According to B2GP-PLYP-D3(BJ)//ωB97X-D3(BJ), the gas-phase dissociative ionization e⁻ + AlHMeCl → AlMeCl⁺ + H + 2 e⁻ (remark: not checked against measurements) has a thermochemical threshold Eth(0 K) of 10.40 eV.

According to B2GP-PLYP-D3(BJ)//ωB97X-D3(BJ), the gas-phase ion-pair formation e⁻ + Co(NH2)(chd) → Co(NH2)⁻ + chd⁺ + e⁻ (chd: 1,3-cyclohexadiene) (remark: not checked against measurements; a ground state's spin is unsure; spin-contaminated) has a thermochemical threshold Eth(0 K) of 8.76 eV.

At the ωB97M-V//ωB97X-D3(BJ) level, the gas-phase dissociative ionization e⁻ + GaMe(OSiMe3) → Ga(OSiMe3)⁺ + CH3 + 2 e⁻ (remark: not checked against measurements) shows a thermochemical threshold Eth(0 K) of 9.57 eV.

According to CCSD(T)//ωB97X-D3(BJ), Cl⁺ fragment ion production via e⁻ + SiCl4 → SiCl3 + Cl⁺ + 2e⁻ in the gas phase (remark: not checked against measurements) has a thermochemical threshold Eth(0 K) of 17.59 eV.

At the PBE0-D3(BJ)//ωB97X-D3(BJ) level, the reaction TiF(OH)3(g) + e⁻ → Ti(OH)3(g) + F⁻(g) (remark: not checked against measurements) shows a thermochemical threshold Eth(0 K) of 2.46 eV.

At the r²SCAN-D4//ωB97X-D3(BJ) level, the gas-phase ion-pair formation e⁻ + Al(hfac) → Al⁺ + hfac⁻ + e⁻ (hfac: hexafluoroacetylacetonato) (remark: not checked against measurements) shows a thermochemical threshold Eth(0 K) of 7.33 eV.

At the PBE0-D3(BJ)//ωB97X-D3(BJ) level, the gas-phase ion-pair formation e⁻ + BCl3(PMe3) → BCl3⁻ + PMe3⁺ + e⁻ (remark: not checked against measurements) shows a thermochemical threshold Eth(0 K) of 8.40 eV.

According to B2GP-PLYP-D3(BJ)//ωB97X-D3(BJ), the gas-phase dissociative electron attachment e⁻ + HfCp2Cl → HfCp2 + Cl⁻ (remark: not checked against measurements; a ground state's spin is unsure) has a thermochemical threshold Eth(0 K) of 1.99 eV.

According to B2GP-PLYP-D3(BJ)//ωB97X-D3(BJ), electron-impact cracking of SnOF2 gas to SnF2⁺ + O + 2e⁻ (remark: not checked against measurements) has a thermochemical threshold Eth(0 K) of 13.01 eV.

According to PBE0-D3(BJ)//ωB97X-D3(BJ), the electron-attachment-induced fragmentation of vapor-phase GaF(OH)2 into Ga(OH)2⁻ and neutral F (remark: not checked against measurements) has a thermochemical threshold Eth(0 K) of 3.22 eV.

At the r²SCAN-D4//ωB97X-D3(BJ) level, the gas-phase dissociative ionization e⁻ + ZnF(OH) → Zn(OH)⁺ + F + 2 e⁻ (remark: not checked against measurements) shows a thermochemical threshold Eth(0 K) of 14.07 eV.

According to r²SCAN-D4//ωB97X-D3(BJ), the electron-attachment-induced fragmentation of vapor-phase HfCl2(NH2) into HfCl(NH2)⁻ and neutral Cl (remark: not checked against measurements) has a thermochemical threshold Eth(0 K) of 4.80 eV.

According to r²SCAN-D4//ωB97X-D3(BJ), dissociative electron attachment to gas-phase Si(SH)4 forming SH⁻ and Si(SH)3 (remark: not checked against measurements) has a thermochemical threshold Eth(0 K) of 1.29 eV.

At the ωB97M-V//ωB97X-D3(BJ) level, the gas-phase ion-pair formation e⁻ + MoO2Cl(OtBu) → MoOCl(OtBu)⁺ + O⁻ + e⁻ (remark: not checked against measurements) shows a thermochemical threshold Eth(0 K) of 12.59 eV.

According to CCSD(T)//ωB97X-D3(BJ), the gas-phase dissociative electron attachment e⁻ + ScCl2(OMe) → ScCl2⁻ + OCH3 (remark: not checked against measurements; spin-contaminated) has a thermochemical threshold Eth(0 K) of 3.75 eV.

At the PBE0-D3(BJ)//ωB97X-D3(BJ) level, the gas-phase dissociative ionization e⁻ + SiMe2(SiH3) → SiMe(SiH3)⁺ + CH3 + 2 e⁻ (remark: not checked against measurements) shows a thermochemical threshold Eth(0 K) of 10.52 eV.